gaseous [Sr(OMe)2]2 / PBE0-D3(BJ) / shortest Sr-O distance (centre to ligand) 2.174 Å / longest Sr-O distance (centre to ligand) 2.516 Å / intrinsic atomic orbital charge on the central Sr 1.87 e / Bader charge on the central Sr 1.65 e / distance between the two central atoms 3.180 Å
α-cristobalite SiO2(101) slab with single (Q3) silanols at a coverage of 4.9 nm⁻², Cl atom (in Cl3HMoS; bonded to Mo; one of 3 alike) of the adsorbed product of the step O-MoCl4* + H2S → O-MoCl3(SH)* + HCl (earlier: MoCl5 binds at O-H and loses Cl as HCl), adsorbate coverage of 0.61 per nm² / r2SCAN on r2SCAN+rVV10 geometries (remark: the product may have lower forms) / Bader charge of Cl (ground state) -0.45 e / Bader charge of Cl (with the core hole, counting its charge) 0.10 e / adsorbate's gain of Bader electrons with the core hole (which overstates the charge transfer) 0.15 / range of the initial-state Cl 2p3/2 shifts over the like atoms (highest less lowest) 0.38 eV
gaseous W(O)Me, name: methyloxotungsten / PBE0-D3(BJ)//ωB97X-D3(BJ) (remark: not checked against measurements) / vertical ionization energy 8.04 eV / adiabatic ionization energy 7.52 eV / vertical electron affinity 1.16 eV / adiabatic electron affinity 1.18 eV / anion vertical detachment energy 1.20 eV
Al-doped zinc-blende Ga0.75Sc0.25N (50% of cations replaced), zero pressure, one Al24Sc12Ga12N48 SQS / HSE06 on r2SCAN+rVV10 geometries (remark: not checked against measurements) / energy relative to the wurtzite phase 80.5 meV per formula unit
β-Si3N4 (P63/m), C on N's site, 2c (on the threefold axis) N site, neutral, 1 unpaired electron, 1e20 defects/cm³, averaged over directions / PBEsol (partly with r2SCAN force constants) + T-matrix and Boltzmann transport (remark: the same calculation in r2SCAN missed its lab check; leaves out scattering by the defect's spin or reorientation; this method makes the pure crystal's conductivity far too high) / added thermal resistivity at 300 K 0.94 m K/kW
monoclinic HfO2 (P21/c), Ti–vacancy complex (Ti_Hf–Vac_Hf), ground-state configuration along the migration path / DFT-PBEsol (remark: a rival form or path lies close; not checked against measurements) / relaxation volume (charge -4, Fermi level at the valence band top) 10.6 Å³ / relaxation volume (charge -4, Fermi level at the conduction band bottom) 4.6 Å³
amorphous mixed oxide of indium, gallium and zinc in the atomic proportions 1:3:6, Zn atom (bonded to 5 O at 1.94 to 2.14 Å), defect-free, melt-quenched sample 1 / DFT-r2SCAN (remark: such values missed their lab check; a learned potential made the glass) / quadrupole coupling C_Q of ⁶⁷Zn 7.6 MHz / field-gradient asymmetry η 0.89
baddeleyite (ZrO2), Mg-on-Zr substitution / r2SCAN with HSE06 band edges (remark: a further charge may be stable) / highest stable charge 0.00 e / lowest stable charge -2 e
reaction Co(iPr-dad)* → Co* + iPr-dad* on Co/Si-terminated CoSi(100), iPr-dad: 1,4-diisopropyl-1,4-diazabutadiene / harmonic transition-state theory on rev-vdW-DF2 (remark: this method missed its lab check on barriers; the barrier may be too low, as DFT didn't follow the whole path; a much lower path may exist) / log10 of the forward rate constant in s⁻¹ (200 °C) -5.5 / log10 of the forward rate constant in s⁻¹ (300 °C) -2.2 / log10 of the forward rate constant in s⁻¹ (400 °C) 0.1 / log10 of the backward rate constant in s⁻¹ (300 °C, per site at unit coverages) 3.8
loss of one H atom from adsorbed CH3NHC to the Ir(111) surface, leaving CH2NHC* and H* / harmonic transition-state theory on RPBE//rev-vdW-DF2 / log10 of the forward rate constant in s⁻¹ (200 °C) 0.1 / log10 of the forward rate constant in s⁻¹ (300 °C) 2.0 / log10 of the forward rate constant in s⁻¹ (400 °C) 3.4 / log10 of the backward rate constant in s⁻¹ (300 °C, per site at unit coverages) 9.5
the gas-phase dissociation SiCl2(AsH3) → SiCl2 + AsH3 / CCSD(T)//ωB97X-D3(BJ) (remark: not checked against measurements) / bond dissociation energy at 0 K 0.13 eV
N occupying the oxygen site in amorphous 1:1:4 In-Ga-Zn oxide, charge +1, as N bonded to an O, with O bonded to Zn at 2.04 Å, In at 2.09 Å, and N bonded to Zn at 1.88 Å, Zn at 1.90 Å, Zn at 2.04 Å / DFT-r2SCAN (remark: a learned potential made the glass) / O-N bond length 1.531 Å / highest harmonic wavenumber of the defect's atoms, with the host held 761 cm-1 / Bader charge of that O -0.89 e / Bader charge of that N -0.87 e
free pair of neutral arsenic and cadmium atoms, lowest electronic state found, relative to the separated-atom limit / scalar-relativistic r2SCAN (remark: not checked against measurements) / interaction energy (2.2 Å apart) 0.460 eV / interaction energy (2.4 Å apart) -0.145 eV / interaction energy (2.6 Å apart) -0.377 eV
zinc-blende GaP (F-43m), interstitial H, ground-state configuration in each charge state / DD-r2SCAN (remark: not checked against measurements) / relaxation volume (charge +1, Fermi level at the valence band top) 11.5 Å³ / relaxation volume (charge +1, Fermi level at the conduction band bottom) 8.6 Å³ / slope of the formation energy with tensile biaxial strain in the (001) plane (charge +1, Fermi level at the valence band top) -74 meV/% / slope of the formation energy with tensile strain under uniaxial stress along [110] (charge +1, Fermi level at the valence band top, minimum over orientations) -53 meV/% / slope of the formation energy with tensile strain under uniaxial stress along [110] (charge +1, Fermi level at the valence band top, maximum over orientations) -20 meV/%
AlH(N(CH3)2)2 adsorbed on Al-terminated Al3Ti(110) / optB88-vdW//rev-vdW-DF2 (remark: the same calculation in rev-vdW-DF2 missed its lab check) / adsorption energy (negative if bound) -2.79 eV / formation energy (against Al(s), CH4(g), NH3(g) and H2(g)) 0.59 eV
BF3 on the (211) surface of rhodium / detailed balance with unit sticking on r2SCAN+rVV10//rev-vdW-DF2 (remark: the same calculation in rev-vdW-DF2 missed its lab check on binding energies; the slab's lower magnetic state isn't used) / log10 of the desorption rate constant in s⁻¹ (200 °C) 10.8 / log10 of the desorption rate constant in s⁻¹ (300 °C) 11.4 / log10 of the desorption rate constant in s⁻¹ (400 °C) 11.7
gas-phase ion-pair formation e⁻ + AlCl2(SMe) → AlCl(SMe)⁺ + Cl⁻ + e⁻ / B2GP-PLYP-D3(BJ)//ωB97X-D3(BJ) (remark: not checked against measurements) / thermochemical threshold energy at 0 K 8.64 eV
beta-Ga2O3 (C2/m), Te-on-O substitution, 3-fold Ga-coordinated O site, mean distance 1.91 Å, total magnetic moment 1 μB for q = +1 and 0 μB for q = 0 / DFT-HSE06 (remark: one charge is never the lowest (negative U); such energies were too low in their lab check) / vertical emission energy if radiative (electron capture at charge +1) 1.06 eV / vertical photoionization energy (electron release from charge 0) 3.07 eV
bare alpha-Al2O3 (0001), Cl atom (bonded to Zr, and to Al of the surface; Cl-Zr 2.62 Å, Cl-surface Al 2.27 Å; one of 2 alike) of intact adsorbed ZrCl4, adsorbate coverage of 0.73 per nm² / r2SCAN ΔSCF on r2SCAN+rVV10 geometries (remark: not checked against measurements) / core-level Cl 2p3/2 binding-energy shift (relative to Cl bonded to Zr in gaseous ZrCl4) -1.41 eV / initial-state part of the Cl 2p3/2 shift (relative to Cl bonded to Zr in gaseous ZrCl4) -0.62 eV / final-state (screening) part of the Cl 2p3/2 shift (relative to Cl bonded to Zr in gaseous ZrCl4) -0.79 eV
amorphous mixed oxide of indium, gallium and zinc in the atomic proportions 3:1:2, Zn atom (bonded to 5 O; 3.46 Å from the defect) at an O vacancy holding one H (charge +1; as H on metal; the missing O was bonded to 3 In; nearest metals In at 2.1 Å, In at 2.2 Å, In at 2.6 Å, Zn at 3.3 Å and Zn at 3.5 Å) / DFT-r2SCAN (remark: not checked against measurements; a learned potential made the glass; without the cell's charged background, about 0.2 eV higher per unit of positive charge; with the core hole its sign may differ) / initial-state Zn 1s binding-energy shift (relative to its element's mean in the defect-free film) -0.12 eV / initial-state Zn 1s binding-energy shift (relative to the same atom without the defect) -0.20 eV
clean RuAl(110) surface, C atom (bonded to N and 3 C) of intact adsorbed tBuNH2, adsorbate coverage of 1.00 per nm² / PBEsol ΔSCF on r2SCAN+rVV10 geometries (remark: its lab check passed, but had no case like this; the hole is probably overscreened in this small cell) / core-level C 1s binding energy (from the Fermi level, calibrated to one measured line) 286.60 eV
an isolated pair of neutral Sr and Cs atoms, lowest electronic state found / scalar-relativistic r2SCAN / highest occupied orbital energy (3.75 Å apart) -1.83 eV / highest occupied orbital energy (4 Å apart) -2.28 eV / highest occupied orbital energy (4.4 Å apart) -2.31 eV
substitutional C on the S site in freestanding 1T-SnS2 monolayer / DFT-HSE06 (remark: a lower bound, as the guest's own compounds aren't counted; not checked against measurements) / formation energy when neutral (Sn-rich, with C from graphite) 4.32 eV / formation energy when neutral (S-rich, with C from graphite) 5.00 eV
a-MgSiO3, reaction Si-O + H2O → Si-OH + H-O of one molecule with one Si-O bond, mean of representative bonds, n = 3 / PBE0-D3(BJ) on r2SCAN+rVV10 geometries (remark: barely checked against measurements; a learned potential made the glass; probably about 0.2 eV too low, to judge by coupled cluster on molecules; the search is unsure in glasses with a metal; at some sites the attacked bond doesn't fully break; includes the molecule's move from another atom, where it may react more easily) / activation barrier (from the molecule's lowest state beside the bond) 1.96 eV